## α-cristobalite SiO2(101) surface with 4.9 single silanol groups per nm², loss peak (mostly the antisymmetric Si-O stretch of O bonded to two Si) in the infrared difference spectrum (after less before, reacting groups only, field normal to the surface, 20 cm-1 line width) of the step O-SiMe3* + ZrCp(NMe2)3 → O-Zr(C5H5)(NMe2)2* + SiMe3(NMe2) (earlier: SiMe3(NMe2) binds at O-H and loses NMe2 as HNMe2), cell covering 1.6 square nanometres
r²SCAN+rVV10 results
remark: such values missed their lab check in r2SCAN+rVV10; the product may have lower forms
harmonic wavenumber: 1084 cm-1

## adsorbate-free Ru(0001), band of the umbrella of CH3 bonded to three Ru (2 modes per cell) at the reacting site before the step AlMe2* → AlMe* + Me* (earlier: AlMe3 monomer dissociates at its bond to Me), cell covering 1.0 square nanometres
r²SCAN+rVV10 results
remark: such values missed their lab check in r2SCAN+rVV10; one Me had left the Al atom beforehand, which the equation doesn't show; other bonds also changed, which the equation doesn't show
harmonic wavenumber (intensity-weighted mean): 1183 cm-1
harmonic wavenumber with D in place of H: 889 cm-1

## hydroxylated monoclinic HfO2(-111) slab carrying 2.3 bridging and 2.3 terminal OH groups per square nanometer, band of the scissor of CH2 bonded to C and Si (one mode per cell) at the reacting site after the step O-H* + Si(nPr)Cl3 → O-Si(nPr)Cl2* + HCl, cell covering 1.3 square nanometres
rev-vdW-DF2 results
remark: such values missed their lab check in r2SCAN+rVV10; the product may have lower forms
harmonic wavenumber: 1391 cm-1